{"compound": "Zn3Cd2S4Se", "space_group": "Cm", "system": "Br at the S position (site 4 of 4), on 1 of 12 sublattice sites", "method": "DFT-PBE", "a-axis length [Å]": 7.045, "b-axis length [Å]": 4.063, "cell parameter along the c axis [Å]": 16.85, "⟨dNN⟩ (dopant site, 4-fold coordination) [Å]": 2.754, "atomic volume change ΔΩ/Ω0 [%]": 3.447}
{"compound": "Ti", "space_group": "Fm-3m", "system": "(110)-oriented surface, 5.7 Å thin film", "method": "DFT-PBE", "D(E) averaged from about 0.2 eV below to about 0.2 eV above EF [states/eV per atom]": 1.770}
{"compound": "PbGe3", "space_group": "P3m1", "system": "(11-20)-oriented surface, 6.3 Å thin film", "method": "DFT-r2SCAN", "D(E) averaged from about 0.2 eV below to about 0.2 eV above EF [states/eV per atom]": 0.413}
{"compound": "ZnSiN2", "space_group": "R3m", "system": "(11-20)-oriented surface, 4.6 Å thin film", "method": "HSE06@PBE", "calculated band gap Eg [eV]": 2.29}
{"compound": "SrBaF4", "space_group": "Pmn2_1", "system": "(100)-oriented surface, 4.0 Å thin film", "method": "DFT-PBE", "ionization potential (IP) [eV]": 7.81}
{"compound": "IrTiO4", "space_group": "Cmmm", "method": "DFT-PBE", "remark": "without LO-TO splitting", "ω_max(Γ) [cm^-1]": 755}
{"compound": "2H-WS2", "space_group": "P63/mmc", "system": "sheet, 3 layers", "measured": "bulk WS2 (P63/mmc): smallest direct gap 1.98 eV (300 K, A exciton transition energy, exciton binding not added)", "method": "HSE06@PBE", "calculated direct band gap [eV]": 2.353}
{"compound": "Cd2SSe", "space_group": "P3m1", "system": "P at the S position, on 1 of 9 sublattice sites", "method": "DFT-PBE", "remark": "doubtful", "net spin magnetic moment per cell [μ_B]": 0.204, "largest on-site spin moment [μ_B]": 0.034}
{"compound": "CuNi", "space_group": "P-6m2", "system": "(11-20)-oriented surface, 6.2 Å thin film", "method": "DFT-r2SCAN", "remark": "doubtful: it includes the strain energy of another functional's geometry", "γ_surf [J/m²]": 2.15}
{"compound": "CaCuO2", "space_group": "P4/mmm", "system": "Sr substituting for Ca, 1 in 8", "method": "DFT-PBEsol", "a-axis length [Å]": 3.834, "cell parameter along the c axis [Å]": 3.189, "⟨dNN⟩ (dopant site, 8-fold coordination) [Å]": 2.559, "atomic volume change ΔΩ/Ω0 [%]": 1.632}
{"compound": "rock-salt HfN", "space_group": "Fm-3m", "system": "(001) surface, 20.4 Å film", "method": "DFT-PBE", "average nearest-neighbor distance [Å]": 2.232, "slab thickness d between the centres of the outermost atoms [Å]": 18.31, "separation of the closest pair of atoms [Å]": 2.123}
{"compound": "Sn2Ni3Sb2", "space_group": "C2/m", "method": "SevenNet-0 (machine-learned potential)", "lowest ω_opt(Γ) (< 0 if imaginary) [cm^-1]": 61.26}